When the (100) surface of Li9Al4 [P-1] (4.3 Å film) is calculated with PBE, the average DOS within approximately ±0.2 eV of the Fermi level is 0.437 states/eV per atom.
When the (010) surface plane of Ge3SSeTe [Cm] (6.0 Å thick layer) is calculated with r2SCAN, the electron affinity χ is 4.44 eV.
When a 2D form of 3R-NbS2 (1-layer-thick film) is calculated with PBE+D3(BJ), the ΔH_f is -1.06 eV atom⁻¹.
We ran EAM (force field) on Pt3Co2Fe [C2/m] and found that its lowest ω_opt(Γ) (< 0 if imaginary) is 80.07 1/cm.
We ran r2SCAN on the (11-20) surface plane of BaS [P63/mmc] (4.4 Å thick layer) and found that its E_surf is 0.54 J/m^2.
We ran LDA on ilmenite SnCdO3 and found that its average volume per atom is 12.6 Å^3/atom.
When TaMnSi4 [C2/m] is calculated with PET-OMat-S (machine-learned potential), the incompressibility is 175 GPa.
We ran PBEsol on the (110) surface plane of MoW2Si6 [Fmmm] (7.8 Å thick layer) and found that its nearest-neighbor distance averaged over all atoms is 2.463 Å, its slab thickness d between the centres of the outermost atoms is 7.314 Å and its smallest interatomic separation is 2.355 Å.
In experiments on bulk Ta2O5 (phase not stated), the band gap is 4.2 eV (300 K). When the (110) surface plane of Ta2O5 [Cmmm] (11.1 Å thick layer) is calculated with HSE06@PBE, the computed VBM–CBM gap is 4.24 eV.
When the (010) surface of HfTiSiGe [Pm] (9.2 Å film) is calculated with PBEsol, the work function φ is 3.86 eV.
We ran PBE on the (11-20) surface plane of AlSrGeH [P3m1] (8.5 Å thick layer) (remark: doubtful: it includes the strain energy of another functional's geometry) and found that its E_surf is 0.81 J/m^2.
When the (10-10) surface plane of wurtzite CdTe (11.9 Å thick layer) is calculated with PW91 (remark: doubtful: it includes the strain energy of another functional's geometry), the E_surf is 0.19 J/m^2.
In the lab, Te (P3121) shows an electron affinity of 4.6 eV. When the (0001) surface of trigonal Te [P3121] (11.9 Å film) is calculated with PBE+D3(BJ), the electron affinity χ is 5.03 eV.
When a 2D form of La2TeI2 [R-3m] (2L) is calculated with PBE+D3(BJ), the average DOS within approximately ±0.2 eV of the Fermi level is 0.496 states/eV per atom.
When ZrNb2C3 [P-3m1] is calculated with PBEsol, the average DOS within approximately ±0.4 eV of the Fermi level is 0.310 states/eV per atom.
When the (010) surface plane of Sn3Ge2Pb [Imm2] (20.1 Å thick layer) is calculated with PBEsol, the nearest-neighbor distance averaged over all atoms is 2.706 Å, the slab thickness d between the centres of the outermost atoms is 18.80 Å and the smallest interatomic separation is 2.654 Å.
Experiment gives NbC (Fm-3m) a mean surface energy of 2.35 J/m². We ran PET-OMat-S (machine-learned potential) on the (110) surface of NbC [F-43m] (5.1 Å film) and found that its E_surf is 1.72 J/m^2.
When the (10-10) surface plane of ZnCu [R-3m] (5.3 Å thick layer) is calculated with SevenNet-l3i5 (machine-learned potential), the E_surf is 1.11 J/m^2.
In experiments on GaP (F-43m), the ionisation energy is 5.83 eV (photothreshold). We ran PBE on the (10-10) surface plane of wurtzite GaP (13.4 Å thick layer) and found that its ionization potential (IP) is 5.22 eV.
When ZrPtGe2 [Pmn21] is calculated with PBEsol, the lattice parameter a is 4.074 Å, the length of lattice vector b is 6.189 Å, the lattice constant c is 5.513 Å, the ρ is 10.31 g cm⁻³, the nearest-neighbor distance averaged over all atoms is 2.587 Å and the smallest interatomic separation is 2.531 Å.
We ran SevenNet-0 (machine-learned potential) on Ni2GeSi [Pmc21] and found that its Voigt–Reuss–Hill shear modulus is 35.45 GPa and its E_VRH is 98.49 GPa.
We ran PBEsol on SnInMg2 [Cmmm] and found that its average volume per atom is 23.1 Å^3/atom.
We ran LDA on the (100) surface plane of GaCu2BSe4 [I-4] (10.7 Å thick layer) and found that its electron affinity χ is 5.27 eV.
When Al2Ta3Zr3C4 [P-3m1] is calculated with PBE (remark: doubtful: it includes the strain energy of another functional's geometry), the ΔH_f is -0.75 eV atom⁻¹.
We ran HSE06@PBE on the (001) surface plane of TaAgS3 [Pnma] (18.4 Å thick layer) and found that its computed VBM–CBM gap is 1.42 eV.
We ran LDA on Ga substituting for Ge in GeSi3C3Sn [P3m1] (site fraction 1/4) and found that its lattice parameter a is 3.318 Å, its lattice constant c is 11.47 Å, its average distance from the dopant site to its 4 nearest neighbors is 2.292 Å and its ΔV_atom/V_atom is -0.654 %.
When neutral interstitial Si in PdPtSi2 [Pmn21] (32-atom simulation cell, with respect to the elemental phases) is calculated with PET-OMat-S (machine-learned potential), the energy of formation is 3.34 eV.
We ran PBE+U on α-Sn and found that its average DOS within approximately ±0.4 eV of the Fermi level is 0.100 states/eV per atom.
When the (100) surface plane of Ag2BaAs2 [I4/mmm] (6.7 Å thick layer) is calculated with PBEsol, the E_surf is 0.82 J/m^2.
We ran PBEsol on the (110) surface plane of InSc2Y2N5 [I4mm] (4.7 Å thick layer) and found that its electron affinity χ is 2.57 eV.
When the (110) surface plane of double perovskite MoZnBa2O6 (8.7 Å thick layer) is calculated with PBEsol (remark: doubtful: it includes the strain energy of another functional's geometry), the E_surf is 1.04 J/m^2.
When Pb substituting for Mg in Mg2Au3 [P-3m1] (25% Pb substitution) is calculated with LAK, the average DOS within approximately ±0.4 eV of the Fermi level is 0.342 states/eV per atom.